First-principles data

An O atom (bonded to C, and to 2 Mo of the surface; one of 2 alike) of intact adsorbed Co(CO)3(NO) on adsorbate-free Mo(110) (coverage = 0.89/nm2) was studied in RPBE ΔSCF on r2SCAN+rVV10 geometries (remark: not checked against measurements), where its ΔBE(O 1s) vs. O bonded to C in Co(CO)$_3$(NO)(g) (adsorbate-free surface work function Φ added) equals -4.05 eV.
A Mg-on-Hf substitution neighboring a La-on-Hf substitution (MgHf–LaHf) in ordered Hf$_{0.5}$Zr$_{0.5}$O$_2$ [Pc] (polar orthorhombic phase, Hf and Zr in alternate (001) planes, charge -1, atom: O with 1 O at 1.51 Å, 1 Hf at 2.18 Å, 1 Mg at 2.23 Å and 1 Zr at 2.38 Å, 2.2 Å from the defect) was studied in HSE06 ΔSCF on r2SCAN geometries (remark: such values missed their lab check), where its O 1s core-level shift relative to the same site in the perfect crystal equals 2.63 eV and its O 1s XPS chemical shift vs. the mean of all oxygen sites in the defect-free crystal equals 2.39 eV.
Within LAK ΔSCF on r2SCAN geometries, an O atom (neighbours Zn at 2.07 Å (which has 4 O), In at 2.10 Å (5 O), In at 2.27 Å (4 O), In at 2.29 Å (6 O); 1.7 Å from the defect) at an O vacancy (charge +2; the missing O was bonded to 2 In and 2 Zn; nearest metals In at 2.0 Å, In at 2.2 Å, Zn at 2.6 Å, Zn at 2.9 Å and Zn at 3.1 Å) in amorphous In-Ga-Zn oxide (In:Ga:Zn = 3:1:1) (remark: not checked against measurements; a learned potential made the glass; includes a lasting rearrangement of the glass; without the cell's charged background, about 0.2 eV higher per unit of positive charge) is found to have an E$_B$(O 1s) − ⟨E$_B$(O 1s, defect-free film)⟩ of 0.57 eV.
An O atom (bonded to 4 Hf at 2.11 to 2.34 Å; 2.4 Å from the defect's centre; 4.7 Å into the amorphous HfO2 from the interface) at an O vacancy (charge +2; 5.2 Å into the amorphous HfO2 from the interface) in a stack of HfO$_2$ (amorphous) on WS$_2$ (monolayer) was studied in HSE06 ΔSCF on HSE06+D3(BJ) geometries (remark: atoms' shifts narrowly missed their lab check; one small model of the interface; includes a wider rearrangement of the stack), where its ΔBE (O 1s, same atom, with defect minus without) equals 0.98 eV.
An O atom (neighbours Ga at 1.81 Å (which has 4 O), Ga at 1.84 Å (4 O), Zn at 2.11 Å (4 O); 3.52 Å from the defect) at an O vacancy (charge +2; the missing O was bonded to 2 Ga and 1 Zn; nearest metals Zn at 2.5 Å, Ga at 2.9 Å, Ga at 2.9 Å, Zn at 2.9 Å and Ga at 3.1 Å) in amorphous ternary oxide containing gallium and zinc in a mole ratio of 1 to 1 was studied in HSE06 ΔSCF on r2SCAN geometries (remark: not checked against measurements; a learned potential made the glass; includes a lasting rearrangement of the glass; without the cell's charged background, about 0.2 eV higher per unit of positive charge), where its E$_B$(O 1s) − ⟨E$_B$(O 1s, defect-free film)⟩ equals -0.43 eV.
Within HSE06 ΔSCF on r2SCAN geometries, an O atom (of a hydroxyl; neighbours Zn at 2.00 Å (which has 5 O), In at 2.26 Å (6 O), In at 2.33 Å (6 O); H at 0.979 Å; 0.98 Å from the defect) at an O vacancy holding two H (charge +2; as one H on metal and a hydroxyl; the missing O was bonded to 3 In and 1 Ga; nearest metals Ga at 1.8 Å, In at 2.2 Å, In at 2.5 Å, In at 2.8 Å and In at 3.6 Å) in amorphous In-Ga-Zn oxide (In:Ga:Zn = 10:1:1) (remark: a learned potential made the glass; includes a lasting rearrangement of the glass; without the cell's charged background, about 0.2 eV higher per unit of positive charge) is found to have an E$_B$(O 1s) − ⟨E$_B$(O 1s, defect-free film)⟩ of 1.50 eV.
An O atom (bonded to 1 P at 1.63 Å and 1 Si at 1.64 Å with an angle of 135°; bonded to the added P; 5.6 Å into the amorphous SiO2 from the other interface) at a Si dangling bond (backed by three O) with P in place of the Si (charge 0; 5.9 Å into the amorphous SiO2 from the interface) in a stack of SiO$_2$/Si(001) structure after nitridation was studied in PBEsol ΔSCF on HSE06 geometries (remark: atoms' shifts narrowly missed their lab check; one small model of the interface), where its core-level shift (CLS) of O 1s from its mean binding energy inside the pristine (defect-free) amorphous SiO$_2$ equals 0.07 eV, its initial-state contribution to the O 1s core-level shift relative to the mean line position inside defect-free amorphous SiO$_2$ equals 0.41 eV and its core-hole screening part of the oxygen 1s XPS peak shift from the mean position inside the defect-free amorphous SiO$_2$ layer equals -0.34 eV.
A H interstitial neighboring a missing O atom (H$_{i}$–v$_{O}$) in zircon-type ZrSiO$_4$ (charge +1, atom: O with 1 Si at 1.63 Å and 2 Zr at 2.04 to 2.29 Å, 4.2 Å from the defect) was studied in HSE06 ΔSCF on r2SCAN geometries (remark: such values missed their lab check; the H fills the vacancy), where its O 1s core-level binding energy shift from the defect-free crystal equals 0.59 eV.
An O atom (bonded to Ru, and to Ga and In of the surface) of intact adsorbed RuO4 on clean In$_{0.5}$Ga$_{0.5}$As(110) (coverage = 0.69/nm2) was studied in PBEsol ΔSCF on r2SCAN+rVV10 geometries (remark: not checked against measurements; the alloy is an ordered stand-in; a bond of the surface opens; less sure, as electrons probably drifted into a level that the hole pulls down), where its O 1s binding energy minus that of O bonded to Ru in gaseous RuO$_4$ equals -4.08 eV.
Within PBEsol ΔSCF on r2SCAN geometries, an oxygen divacancy (VO–VO) in zircon-type hafnium orthosilicate (charge +2, atom: O with 1 Si at 1.66 Å and 2 Hf at 2.09 to 2.27 Å, 2.4 Å from the defect) (remark: such values missed their lab check) is found to have an O 1s core-level binding energy shift from the defect-free crystal of 0.89 eV.
An O atom (neighbours Ga at 1.87 Å (which has 4 O), Ga at 1.88 Å (4 O), In at 2.16 Å (5 O); 2.72 Å from the defect) at an O vacancy (charge +2; the missing O was bonded to 2 In and 1 Ga; nearest metals In at 2.2 Å, Ga at 2.8 Å, In at 3.0 Å, Zn at 3.2 Å and Ga at 3.3 Å) in amorphous phase of In-Ga-Zn-O with 1:3:2 cation stoichiometry was studied in LAK ΔSCF on r2SCAN geometries (remark: not checked against measurements; a learned potential made the glass; without the cell's charged background, about 0.2 eV higher per unit of positive charge), where its E$_B$(O 1s) − ⟨E$_B$(O 1s, defect-free film)⟩ equals 0.74 eV.
A Li interstitial neighboring a C-on-O substitution (Li$_{i}$–C$_{O}$) in alpha-quartz silicon dioxide (charge -1, atom: O with 1 Si at 1.55 Å and 1 Li at 1.76 Å, 1.8 Å from the defect) was studied in HSE06 ΔSCF on r2SCAN geometries (remark: such values missed their lab check), where its O 1s core-level binding energy shift from the defect-free crystal equals -3.97 eV.
Within r2SCAN ΔSCF, the O atom (of those within 4 Å) whose 1s level changes most at an O vacancy holding one H (charge +1) in amorphous ternary oxide containing indium and gallium in a mole ratio of 3 to 1 (remark: not checked against measurements; a learned potential made the glass; without the cell's charged background, about 0.2 eV higher per unit of positive charge; some sites aren't minima in HSE06; some sites include a lasting rearrangement of the glass) is found to have an O 1s XPS binding-energy shift from the element's mean in the defect-free film (24-site average) of 0.20 eV, a minimum ΔE$_B$(O 1s) over 24 sites, referenced to the mean for O in the defect-free film of -0.53 eV, a XPS binding-energy shift of O 1s from the oxygen average in the defect-free film (highest value among 24 sites) of 0.82 eV, an average O 1s BE shift for the 4 sites with 2 In and 1 Ga nearest neighbors (vs. the O mean in the defect-free film) of 0.10 eV, an O 1s core-level shift (CLS) averaged over the 4 sites with 3 In as bonded neighbours and referenced to the mean O binding energy in the defect-free film of -0.03 eV and an average O 1s BE shift for the 5 sites with 3 In and 1 Ga nearest neighbors (vs. the O mean in the defect-free film) of 0.33 eV.
Within LAK ΔSCF on r2SCAN geometries, an O atom (of a hydroxyl; neighbours Ga at 2.00 Å (which has 5 O), In at 2.30 Å (6 O), In at 2.50 Å (5 O); H at 0.970 Å; 0.97 Å from the defect) at interstitial H (charge -1; as a hydroxyl; nearest metals Ga at 2.4 Å, In at 2.7 Å, In at 2.8 Å, Ga at 2.8 Å and In at 3.0 Å) in amorphous ternary oxide containing indium and gallium in a mole ratio of 2 to 1 (remark: a learned potential made the glass; it may ionize in a larger cell; metals trap two of the electrons, and in HSE06 such forms are almost never as stable as charge +1; without the cell's charged background, about 0.2 eV higher per unit of positive charge) is found to have an E$_B$(O 1s) − ⟨E$_B$(O 1s, defect-free film)⟩ of 1.61 eV.
An O atom (bonded to 2 Al at 1.80 to 1.88 Å, 1 Ga at 1.86 Å and 1 Zn at 1.99 Å; 4.6 Å from the defect's centre; 0.1 Å into the amorphous Al2O3 from the interface) at an O vacancy (charge +2; 0.2 Å into the amorphous InGa3Zn2O8 from the interface) in a stack of amorphous Al2O3 on amorphous InGa3Zn2O8 was studied in r2SCAN ΔSCF on HSE06 geometries (remark: atoms' shifts narrowly missed their lab check; one small model of the interface; includes a wider rearrangement of the stack), where its core-level shift (CLS) of O 1s from its mean binding energy inside the pristine (defect-free) amorphous Al$_2$O$_3$ equals 0.84 eV.
Within LAK ΔSCF on r2SCAN geometries, an O atom (neighbours Ga at 1.89 Å (which has 4 O), Ga at 1.92 Å (4 O), Ga at 1.93 Å (5 O); 2.17 Å from the defect) at an O vacancy holding one H (charge +1; as H on metal; the missing O was bonded to 3 Ga; nearest metals Ga at 1.9 Å, Ga at 2.0 Å, Ga at 2.4 Å, Ga at 2.8 Å and Ga at 3.6 Å) in amorphous form of Ga$_2$O$_3$ (remark: not checked against measurements; a learned potential made the glass; without the cell's charged background, about 0.2 eV higher per unit of positive charge) is found to have an E$_B$(O 1s) − ⟨E$_B$(O 1s, defect-free film)⟩ of 0.34 eV.
An O atom (bonded to 1 H at 0.97 Å, 1 Si at 1.71 Å and 1 Ga at 2.00 Å; 1.7 Å from the defect's centre; 0.9 Å into the amorphous SiO2 from the interface) at a Ga dangling bond (backed by three N) with added H (charge +2; 0.3 Å into the amorphous SiO2 from the interface) in a stack of (1$\bar{1}$00) GaN capped with SiO$_2$ was studied in HSE06 ΔSCF (remark: atoms' shifts narrowly missed their lab check; one small model of the interface; the passivant doesn't stay bonded at the defect; a bond of the stack has broken; the defect has rebonded away from its first site), where its ΔBE (O 1s, same atom, with defect minus without) equals 4.45 eV.
Within HSE06 ΔSCF on r2SCAN geometries, the O atom (of those within 4 Å) whose 1s level changes most at an O vacancy holding one H (charge -1; with two electrons trapped on metals) in amorphous phase of In-Ga-Zn-O with 1:2:1 cation stoichiometry (remark: not checked against measurements; a learned potential made the glass; without the cell's charged background, about 0.2 eV higher per unit of positive charge; some sites may ionize in a larger cell; some sites aren't minima in HSE06; some sites include a lasting rearrangement of the glass; most sites are probably less stable than at charge +1) is found to have an O 1s XPS binding-energy shift from the element's mean in the defect-free film (28-site average) of -0.40 eV, a minimum ΔE$_B$(O 1s) over 28 sites, referenced to the mean for O in the defect-free film of -1.31 eV, a XPS binding-energy shift of O 1s from the oxygen average in the defect-free film (highest value among 28 sites) of 0.51 eV, an average O 1s BE shift for the 5 sites with 2 Ga and 1 Zn nearest neighbors (vs. the O mean in the defect-free film) of -0.43 eV, an average O 1s BE shift for the 5 sites with 1 In and 2 Ga nearest neighbors (vs. the O mean in the defect-free film) of -0.30 eV and an O 1s ⟨ΔE$_b$⟩ over the 4 sites with bonds to 1 In, 1 Ga and 1 Zn (zero at the mean O binding energy of the film without defects) of -0.52 eV.
An O atom (neighbours Ga at 1.80 Å (which has 6 O), Ga at 1.82 Å (4 O)) in amorphous ternary oxide containing indium and gallium in a mole ratio of 1 to 5 (defect-free quenched configuration #5) was studied in LAK ΔSCF on r2SCAN geometries (remark: not checked against measurements; a learned potential made the glass), where its E$_B$(O 1s) − ⟨E$_B$(O 1s, defect-free film)⟩ equals -0.69 eV.
Within HSE06 ΔSCF, an O atom (bonded to 2 Si at 1.60 to 1.64 Å with an angle of 143°; 5.0 Å from the defect's centre; 1.1 Å into the amorphous SiO2 from the Si0.75Ge0.25/SiO2 interface at the channel's upper face) at a Si vacancy with added 3 H (charge -1; 3.2 Å into the Si0.75Ge0.25 from the Si0.75Ge0.25/SiO2 interface at the channel's upper face) in a stack of HfO2/SiO2 on Si0.75Ge0.25(001) strained to Si (remark: atoms' shifts narrowly missed their lab check; one small model of the interface; the alloy is an ordered stand-in) is found to have an O 1s binding energy shift with respect to the average peak position within the amorphous SiO$_2$ on top of the channel without the defect of -0.77 eV.
The O atom (of those within 4 Å) whose 1s level changes most at an O vacancy holding two H (charge 0) in amorphous phase of In-Ga-Zn-O with 3:2:1 cation stoichiometry was studied in LAK ΔSCF on r2SCAN geometries (remark: not checked against measurements; a learned potential made the glass; some sites include a lasting rearrangement of the glass), where its O 1s XPS binding-energy shift from the element's mean in the defect-free film (8-site average) equals -0.09 eV, its minimum ΔE$_B$(O 1s) over 8 sites, referenced to the mean for O in the defect-free film equals -0.91 eV, its XPS binding-energy shift of O 1s from the oxygen average in the defect-free film (highest value among 8 sites) equals 1.03 eV and its 1-standard-deviation spread of the O 1s XPS chemical shift over 8 sites equals 0.62 eV.
An O atom (bonded to 1 H at 0.97 Å and 3 Ga at 1.92 to 2.21 Å; bonded to the added H; 5.8 Å into the β-Ga2O3 from the interface) at an O vacancy with added 2 H (charge +2; 2.4 Å into the β-Ga2O3 from the interface) in a stack of amorphous Al2O3 on β-Ga2O3(-201) was studied in PBEsol ΔSCF on HSE06 geometries (remark: atoms' shifts narrowly missed their lab check; one small model of the interface; the glass has partly ordered), where its ΔBE (O 1s, same atom, with defect minus without) equals 2.57 eV, its O 1s binding-energy shift excluding final-state screening, vs. the same atom with no defect equals 2.14 eV and its final-state term of ΔE$_B$(O 1s) relative to the same atom in the defect-free model equals 0.43 eV.
An O atom (of a hydroxyl; neighbours In at 2.14 Å (which has 6 O), In at 2.21 Å (5 O); H at 0.985 Å; 0.99 Å from the defect) at interstitial H (charge -1; as a hydroxyl; nearest metals In at 2.6 Å, In at 2.7 Å, In at 2.7 Å, In at 3.0 Å and In at 3.1 Å) in amorphous phase of In-Ga-Zn-O with 4:1:1 cation stoichiometry was studied in HSE06 ΔSCF on r2SCAN geometries (remark: a learned potential made the glass; it may ionize in a larger cell; metals trap two of the electrons, and in HSE06 such forms are almost never as stable as charge +1; without the cell's charged background, about 0.2 eV higher per unit of positive charge), where its E$_B$(O 1s) − ⟨E$_B$(O 1s, defect-free film)⟩ equals 0.81 eV.
Within PBEsol ΔSCF on HSE06 geometries, an O atom (bonded to 2 Si at 1.61 to 1.62 Å with an angle of 157°; 3.3 Å from the defect's centre; 2.2 Å into the amorphous SiO2 from the interface at the C face (000-1) of 4H-SiC) at a C dangling bond (backed by three Si) with added Cl (charge 0; 0.1 Å into the 4H-SiC from the interface at the C face (000-1) of 4H-SiC) in a stack of SiO$_2$/4H-SiC (polar faces) (remark: atoms' shifts narrowly missed their lab check; one small model of the interface) is found to have a core-level shift (CLS) of O 1s from its mean binding energy inside the pristine (defect-free) amorphous SiO$_2$ of -0.45 eV, an initial-state contribution to the O 1s core-level shift relative to the mean line position inside defect-free amorphous SiO$_2$ of -0.03 eV and a core-hole screening part of the oxygen 1s XPS peak shift from the mean position inside the defect-free amorphous SiO$_2$ layer of -0.42 eV.